Crystal & Space group & System & Method & Remark & Result \\
\hline
Ag13In2 & P-1 & - & TM & - & density of states within about 0.4 eV of the Fermi level 0.281 states/eV per atom \\
Co3PdNi3 & R3 & - & PBEsol+DMFT & - & largest lasting moment of a d shell in the paramagnet 1.259 μB; largest instantaneous moment of a d shell 1.759 μB \\
tetragonal SnCuCa & P4/nmm, No. 129 & Co_Cu, 1/8 substitution & PBEsol & - & substitution energy 0.50 eV \\
hexagonal SnTaSe₂ & P6₃/mmc, No. 194 & (112̄0) surface, 8.5 Å thick film & r2SCAN+SOC & doubtful & density of states within about 0.2 eV of the Fermi level 0.325 states/eV per atom \\